Computed values

m-hafnium oxide, Ba_Hf, net spin moment: 1 μB for charge -1, 0 μB for charge -2 / DD-r2SCAN (remark: one charge is never the lowest (negative U); the host also self-traps holes; such values missed their lab check) / emission width at 0 K (hole capture at charge -2): 0.44 eV